{"compound": "K2Ni(C4O2S2)2·2H2O", "space_group": "P21/c", "method": "r²SCAN+rVV10", "magnetization M [μB/atom]": 0.0}
{"compound": "MnZr3B7", "space_group": "Cmcm", "method": "r²SCAN", "magnetization M [μB/atom]": 0.2}
{"compound": "Zn3CoZr2", "space_group": "R-3m", "method": "r²SCAN", "magnetization M [μB/atom]": 0.0}
{"compound": "AgSnS2O8", "space_group": "R-3", "method": "r²SCAN", "magnetization M [μB/atom]": 0.0}
{"compound": "RhBiSrO6", "space_group": "P-31c", "method": "r²SCAN", "magnetization M [μB/atom]": 0.0}
{"compound": "IrNa4O5", "space_group": "I4", "method": "r²SCAN", "magnetization M [μB/atom]": 0.0}
{"compound": "Cr3Si4", "space_group": "I4/mmm", "method": "r²SCAN", "magnetization M [μB/atom]": 0.0}
{"compound": "ULi2NaSe4", "space_group": "I4/mmm", "method": "r²SCAN", "magnetization M [μB/atom]": 0.0}
{"compound": "Tl2Ba2Ca3Cu4O12", "space_group": "I4/mmm", "method": "r²SCAN", "magnetization M [μB/atom]": 0.0}
{"compound": "VNb2FeSe10", "space_group": "Pm", "method": "r²SCAN+rVV10", "magnetization M [μB/atom]": 0.0}
{"compound": "FePdSe4", "space_group": "C2/m", "method": "r²SCAN+rVV10", "magnetization M [μB/atom]": 0.4}
{"compound": "MnCu2AgSe4", "space_group": "I-42m", "method": "r²SCAN", "magnetization M [μB/atom]": 0.3}